Within PBE0-D3(BJ)//ωB97X-D3(BJ), gaseous IrMe(CO)4 (name: tetracarbonyl(methyl)iridium) (remark: not checked against measurements) is found to have a vertical ionization energy of 8.90 eV, an adiabatic ionization energy of 8.00 eV, an adiabatic electron affinity of 0.65 eV and an anion vertical detachment energy of 1.88 eV. Within r²SCAN-D4//ωB97X-D3(BJ), gaseous AsBr (name: arsenic monobromide) (remark: not checked against measurements) is found to have a vertical ionization energy of 8.91 eV, an adiabatic ionization energy of 8.83 eV, a vertical electron affinity of 1.19 eV, an adiabatic electron affinity of 1.31 eV and an anion vertical detachment energy of 1.40 eV. Within ωB97M-V//ωB97X-D3(BJ), gaseous Hf(OtBu)3 (name: tris(tert-butoxo)hafnium) (remark: not checked against measurements) is found to have a vertical ionization energy of 5.91 eV, an adiabatic ionization energy of 5.59 eV, a vertical electron affinity of 0.30 eV, an adiabatic electron affinity of 0.38 eV and an anion vertical detachment energy of 0.44 eV. Within ωB97M-V//ωB97X-D3(BJ), gaseous PdCl2 (name: palladium dichloride) (remark: not checked against measurements) is found to have a vertical ionization energy of 10.62 eV, an adiabatic ionization energy of 10.61 eV, a vertical electron affinity of 4.04 eV, an adiabatic electron affinity of 4.23 eV and an anion vertical detachment energy of 4.47 eV.